{"compound": "Au3Cu7", "space_group": "P-1", "method": "HSE12", "DOS within ~0.4 eV of EF [states/eV per atom]": 0.207}
{"compound": "InGaWO6", "space_group": "P-421m", "method": "HSE06", "E_f [eV atom⁻¹]": -1.9}
{"compound": "AsBaPt3", "space_group": "Cmcm", "method": "r2SCAN", "E_f [eV atom⁻¹]": -0.7}
{"compound": "Mg4PtPdGe2", "space_group": "P-6m2", "method": "PBEsol", "lowest zone-center optical phonon frequency (negative if imaginary) [cm^-1]": 70.32}
{"compound": "In3Pt12Rh", "space_group": "P4/mmm", "method": "LDA", "DOS within ~0.4 eV of EF [states/eV per atom]": 0.930}
{"compound": "2H-niobium(IV) selenide", "system": "Te incorporated on the Nb sublattice, 1 of 8 replaced", "method": "r²SCAN+D3(BJ)", "cell parameter a [Å]": 3.516, "unit-cell parameter c [Å]": 12.85, "average distance from the impurity site to the 6 nearest atoms [Å]": 2.765, "relative change in volume per atom [%]": 3.108}
{"compound": "Ti2CO", "space_group": "I41/amd", "method": "LDA", "DOS within ~0.4 eV of EF [states/eV per atom]": 0.388}
{"compound": "Mg4IrPtSn2", "space_group": "P-6m2", "system": "Mn substituting for Ir, 1 in 4", "method": "HSE06", "remark": "doubtful: it includes the strain energy of another functional's geometry", "substitution energy [eV]": 2.9}
{"compound": "GaPtZr4", "space_group": "I422", "system": "Hf incorporated on the Zr sublattice, 1 of 16 replaced", "method": "r2SCAN", "DOS within ~0.4 eV of EF [states/eV per atom]": 0.992}
{"compound": "AlCuNiTi", "system": "(110) thin film, slab thickness of about 8 Å", "method": "PBEsol", "DOS within ~0.2 eV of EF [states/eV per atom]": 0.708}
{"compound": "CuMgP", "space_group": "F-43m", "method": "r2SCAN", "mh* (harmonic average over directions) [m_e]": 0.277}
{"compound": "(100)-oriented In3ScZr2 surface", "space_group": "Cmmm", "system": "6.6 Å thick", "method": "MACE-MPA-0 (machine-learned potential)", "surface energy per unit area [J/m^2]": 1.1}
{"compound": "AsCu3Se4", "space_group": "I-42m", "system": "Sb incorporated on the Cu sublattice (site 2 of 2), 1 of 12 replaced", "method": "r²SCAN+D3(BJ)-ATM+SOC", "remark": "doubtful: it includes the strain energy of another functional's geometry", "substitution energy [eV]": 1.2}
{"compound": "Ni2InBi", "space_group": "P-6m2", "system": "Sn substituting for Bi (site 1 of 2), 1 in 9", "method": "r²SCAN+SOC", "remark": "doubtful: it includes the strain energy of another functional's geometry", "substitution energy [eV]": -0.7}
{"compound": "(100)-oriented Ge3NiSr surface", "space_group": "I4mm", "system": "4.3 Å thick", "method": "r²SCAN+rVV10", "electron work function [eV]": 3.9}
{"compound": "(11-20)-oriented AlGa4N2P3 surface", "space_group": "R3m", "system": "5.4 Å thick", "method": "SCAN+rVV10", "remark": "doubtful: it includes the strain energy of another functional's geometry", "surface energy per unit area [J/m^2]": 0.9}
{"compound": "Cd3S2Se", "space_group": "P6_3mc", "method": "HSE06", "cell parameter a [Å]": 4.229, "unit-cell parameter c [Å]": 20.67, "mass density [g cm⁻³]": 4.983, "average nearest-neighbor distance ⟨dNN⟩ [Å]": 2.569, "min. internuclear distance [Å]": 2.553}
{"compound": "Ag8As", "space_group": "I4/mmm", "method": "HSE06", "DOS within ~0.4 eV of EF [states/eV per atom]": 0.249}
{"compound": "(11-20)-oriented CaLa2O6Zr surface", "space_group": "R-3", "system": "11.9 Å thick", "method": "r²SCAN+D3(BJ)-ATM+SOC", "electron affinity [eV]": 1.5}
{"compound": "AgAlZr", "space_group": "P31m", "system": "neutral Zr-on-Al antisite, 27-atom host supercell", "method": "r2SCAN", "DOS within ~0.4 eV of EF [states/eV per atom]": 0.677}
{"compound": "(10-10)-oriented CeSn surface", "space_group": "P6_3/mmc", "system": "15.1 Å thick", "method": "PBEsol", "DOS within ~0.2 eV of EF [states/eV per atom]": 3.152}
{"compound": "Ag2SbSeTe2", "space_group": "Cm", "system": "neutral Se-on-Ag antisite, 36-atom host supercell", "method": "PBEsol", "remark": "doubtful: the average over energy may be far from the value at the Fermi level itself, and can even change the other way", "DOS within ~0.4 eV of EF [states/eV per atom]": 0.528}
{"compound": "Sc4Ni2GaGe4", "space_group": "C2/m", "method": "PBEsol", "min. internuclear distance [Å]": 2.342}
{"compound": "B4 magnesium selenide", "system": "S incorporated on the Se sublattice, 1 of 18 replaced", "method": "r2SCAN", "substitution energy [eV]": -0.3}